DFT results

| formula | symmetry | system | method | result |
|---|---|---|---|---|
| Na3LiZnTeO6 | C2 | at 300 K | DFT (r2SCAN) | κ_lat 3.6 W/mK; lattice thermal conductivity without isotope scattering 3.6 W/mK; κ_ph with boundary scattering for 100 nm grains 2.7 W/mK; thermal diffusivity α (lattice only) 1.2 mm²/s; isochoric volumetric heat capacity 3.02 MJ/(m³ K); anharmonic phonon linewidth as a percentage of phonon frequency (weighted by heat capacity) 3.2 |
| Ba6O5F | C2/m | T/K = 300 | DFT (r2SCAN) | cubic force at classical thermal amplitudes (% of harmonic) 22; percentage share of four-phonon interactions in the scattering of heat-conducting phonons 11 |
| RbZn2(BO3)Cl2 | R32 | - | DFT (r2SCAN) | largest linear electro-optic coefficient 0.53 pm/V; largest product of the cubed refractive index and the Pockels coefficient 1.98 pm/V; maximum electro-optic figure of merit n³r/ε (ε along the field) 0.44 pm/V |
| MgRh2IrO6 | R3 | T/K = 600 | DFT (r2SCAN) | frequency at 50% cumulative lattice thermal conductivity 82 cm-1; frequency at 90% cumulative lattice thermal conductivity 141 cm-1 |